Calculated properties

film of HfO2 on nitrided-SiO2/Si(001), Si atom (bonded to 1 F at 1.59 Å, 1 O at 1.64 Å and 2 Si at 2.34 Å; bonded to the added F; 0.5 Å into the Si from the Si/SiO2 interface at the channel's upper face) at a Si dangling bond (backed by two Si and one O) with added F (charge 0; 0.2 Å into the amorphous SiO2 from the Si/SiO2 interface at the channel's upper face) in a stack | r2SCAN ΔSCF on HSE06 geometries (remark: atoms' shifts narrowly missed their lab check; one small model of the interface; the frozen core made Si's shifts 12% too large in test molecules) | core-level Si 2p binding-energy shift (relative to the mean line inside the Si without the defect): 1.97 eV
SiO2 on Si(001), Si atom (bonded to 4 Si at 2.33 to 2.35 Å; 2.6 Å from the defect's centre; 6.4 Å into the Si from the other interface) at interstitial H (charge -1; 8.9 Å into the Si from the interface) in a stack | r2SCAN ΔSCF on HSE06 geometries (remark: atoms' shifts narrowly missed their lab check; one small model of the interface; the frozen core made Si's shifts 12% too large in test molecules) | core-level Si 2p binding-energy shift (relative to the same atom without the defect): -0.58 eV